DFT results

formula	case	method	remark	result
the gas-phase reaction ZnMe2 + H2S → ZnMe(SH) + CH4	-	PBE0-D3(BJ)	not checked against measurements; the barrier from the reactants' complex may be much higher	activation enthalpy at 298 K (one step, from separated reactants) 62.5 kJ/mol; activation entropy at 298 K and 1 bar (one step, from separated reactants) -127 J/(mol K)
gas-phase reaction TiCp2Me2 + H2 → TiCp2HMe + CH4	-	r2SCAN-D4//ωB97M-V	not checked against measurements	activation enthalpy at 298 K (one step, from separated reactants) 84.0 kJ/mol
gas-phase reaction Zr(OiPr)4 → Zr(OH)(OiPr)3 + propene	-	PBE0-D3(BJ)	not checked against measurements	activation enthalpy at 298 K (one step) 262.8 kJ/mol; activation entropy at 298 K and 1 bar (one step) 3 J/(mol K)
gas-phase reaction Al(CH3CH(CH3)O)(CH3)2 + Si(OH)(OSiH3)3 → Al(CH3CH(CH3)O)(CH3)(OH) + Si(CH3)(OSiH3)3	second reactant: a molecular model of a lone silanol; surface modeled: silica	PBE0-D3(BJ)//ωB97X-D3(BJ)	not checked against measurements	activation enthalpy at 298 K (from separated reactants, singlet path) 12.8 kJ/mol
gas-phase reaction CH3C(O)OH + SiH(NH2)3 → H2 + Si(NH2)3(OC(O)(CH3))	second reactant: a molecular model of a hydride on nitride; surface modeled: silicon nitride	PBE0-D3(BJ)//ωB97X-D3(BJ)	not checked against measurements	activation enthalpy at 298 K (from separated reactants, singlet path) 61.2 kJ/mol
gas-phase reaction Ta(N(CH3)2)5 → TaH(N(CH3)2)4 + CH3NCH2	-	PBE0-D3(BJ)	the same calculation in ωB97M-V missed its lab check on main-group barriers; the saddle lies below the separated products	activation enthalpy at 298 K (one step) 160.6 kJ/mol; activation entropy at 298 K and 1 bar (one step) 3 J/(mol K)
gas-phase reaction Si(CH3)3(OH) → Si(CH3)2(O) + CH4	-	ωB97M-V//PBE0-D3(BJ)	this method missed its lab check on main-group barriers	activation enthalpy at 298 K (one step) 261.5 kJ/mol
gas-phase reaction between MoO₂Br₂ and SiH₂Cl₂ yielding the addition product MoO(SiH₂ClO)Br₂Cl	-	PBE0-D3(BJ)//ωB97X-D3(BJ)	not checked against measurements	activation enthalpy at 298 K (from separated reactants, singlet path) 65.3 kJ/mol
gas-phase reaction GaH2(OiPr) → GaH + iPrOH	-	PBE0-D3(BJ)	not checked against measurements	activation enthalpy at 298 K (one step) 223.2 kJ/mol; activation entropy at 298 K and 1 bar (one step) 9 J/(mol K)
gas-phase reaction AlH3(NMe3) + NH3 → AlH2(NH2)(NMe3) + H2	-	r2SCAN-D4//PBE0-D3(BJ)	not checked against measurements; the barrier from the reactants' complex may be much higher	activation enthalpy at 298 K (one step, from separated reactants) 53.6 kJ/mol
gas-phase reaction BH2OCH(CH2N(CH3)2)(CH3) → CH3N(CH3)CH2CHCH2 + BH2OH	-	RPBE//PBE0-D3(BJ)	the same calculation in ωB97M-V missed its lab check on main-group barriers	activation enthalpy at 298 K (one step) 236.1 kJ/mol
protolytic ligand substitution of TaCl₅(g) with HN(CH₃)₂(g) that produces Ta(N(CH₃)₂)Cl₄(g) and releases HCl(g)	-	r2SCAN-D4//ωB97X-D3(BJ)	the same calculation in ωB97M-V missed its lab check on activation energies	activation enthalpy at 298 K (from separated reactants, singlet path) 28.4 kJ/mol
the gas-phase reaction InH3 + H2O → InH2(OH) + H2	-	CCSD(T)//PBE0-D3(BJ)	not checked against measurements; the barrier from the reactants' complex may be much higher	activation enthalpy at 298 K (one step, from separated reactants) 51.7 kJ/mol
gas-phase reaction Rh(MeCp)(chd) + H2 → RhH(chd) + MeCpH	chd: 1,3-cyclohexadiene	ωB97M-V//PBE0-D3(BJ)	not checked against measurements; the saddle lies below the separated products; oxidative addition wasn't searched	activation enthalpy at 298 K (one step, from separated reactants) 179.1 kJ/mol; Gibbs energy of activation at 298 K and 1 bar (one step, from separated reactants) 211 kJ/mol; Gibbs energy of activation at 500 K and 1 bar (one step, from separated reactants) 235 kJ/mol; Gibbs energy of activation at 700 K and 1 bar (one step, from separated reactants) 259 kJ/mol
the gas-phase reaction Mo(OEt)6 + NH3 → Mo(NH2)(OEt)5 + EtOH	-	ωB97M(2)//PBE0-D3(BJ)	not checked against measurements; the barrier from the reactants' complex may be much higher	activation enthalpy at 298 K (one step, from separated reactants) 94.0 kJ/mol
gas-phase protolysis MoOCl4 + (CH3)3CNH2 → MoO((CH3)3CNH)Cl3 + HCl	-	r2SCAN-D4//ωB97X-D3(BJ)	the same calculation in ωB97M-V missed its lab check on activation energies	activation enthalpy at 298 K (from separated reactants, singlet path) 17.5 kJ/mol